Formula & System & Method & Remark & Result \\
\hline
unsupported 12-cation-layer ZrO$_{2}$ (101) slab cleaved from the centrosymmetric orthorhombic Pbcn phase & orientation given in the axes of a 5.0 × 5.6 × 5.2 Å cell, both faces clean & LDA on r2SCAN+rVV10 geometries & not checked against measurements; the Pbcn crystal isn't quite a minimum; the film left that phase as it relaxed, and what it became depends on the search & excess energy per surface area (mean of both faces, relative to the crystal) 1.097 J/m²; energy relative to the bulk monoclinic (P21/c) phase 429.6 meV per cation; magnitude of the difference between its faces' vacuum levels 0.00 eV \\
freestanding (001)-oriented HfO$_{2}$ thin film 6 cation layers thick, cut from the ferroelectric orthorhombic Pca2_1 phase & polar axis c, with 2 × (O added as a peroxide) on each face per 26 Å² cell, faces named by its polarization as cut & one-shot HSE06 on r2SCAN+rVV10 orbitals and geometries & not checked against measurements; the film left that phase as it relaxed, and what it became depends on the search & excess energy per surface area (mean of both faces, relative to the crystal and free O2 at 0 K) 1.993 J/m²; energy relative to the bulk monoclinic (P21/c) phase and free O2 at 0 K 615.2 meV per cation \\
freestanding (001)-oriented Hf$_{0.5}$Zr$_{0.5}$O$_{2}$ thin film 4 cation layers thick, cut from the ferroelectric orthorhombic Pca2_1 phase & c is the polar axis, cation planes alternate between Hf and Zr, top and bottom surfaces each have 2 O replaced by 2 × 2 F per cell (26 Å²), face names follow the as-cut polarization & r2SCAN on r2SCAN+rVV10 geometries & not checked against measurements; the film left that phase as it relaxed, and what it became depends on the search & excess energy per surface area (mean of both faces, relative to the crystal and free HF and H2O at 0 K) -1.600 J/m²; energy relative to the bulk monoclinic (P21/c) phase and free HF and H2O at 0 K -604.8 meV per cation; vacuum level at the polarization's positive face minus that at its negative face 0.00 eV \\